Computed values

Formula  Space group  Case  Theory  Result
SrAl2  P6/mmm  at the lattice parameters of SrGa2  DFT (PBEsol)  avg. NN distance rNN 2.790 Å; average distance from the Al site to its 3 nearest neighbors 2.477 Å
Lu2Pb2O7  Fd-3m  at the lattice parameters of Lu2Ru2O7  r2SCAN meta-GGA  avg. NN distance rNN 2.100 Å; average distance from the Pb site to its 6 nearest neighbors 2.070 Å
CoFe  Cmme  +2.25% shear strain between [010] and [100]  DFT (PBEsol)  avg. NN distance rNN 2.392 Å; shortest bond length from Fe to its first coordination sphere 2.392 Å; maximum distance from Fe to its first-shell neighbors 2.443 Å
NbRu2Zn  Fm-3m  -  r2SCAN meta-GGA  avg. NN distance rNN 2.663 Å; a-axis length 6.150 Å; average distance from the Ru site to its 8 nearest neighbors 2.663 Å
C4H4GaI3N2  P-1  +1.6% biaxial strain in the (001) plane, other dimensions held  r2SCAN+D3(BJ)  avg. NN distance rNN 1.496 Å; shortest bond length from H to its first coordination sphere 1.082 Å; maximum distance from H to its first-shell neighbors 1.084 Å
HgMgSe2  R3m  at the lattice parameters of HgMgS2  r2SCAN meta-GGA  avg. NN distance rNN 2.485 Å; average distance from the Se site to its 4 nearest neighbors 2.512 Å
Co3PtCu2  Amm2  at the lattice parameters of Co3NiCu2  DFT (PBEsol)  avg. NN distance rNN 2.393 Å; average distance from the Pt site to its 12 nearest neighbors 2.515 Å
Si4C3Ge  Pm  +2.4% shear strain between [100] and [010]  DFT (PBEsol)  avg. NN distance rNN 1.949 Å; shortest bond length from Ge to its first coordination sphere 2.247 Å; maximum distance from Ge to its first-shell neighbors 2.282 Å